[r²SCAN+rVV10] C14H8N2O4 [Pc, No. 7]: computed direct band gap = 2.89 eV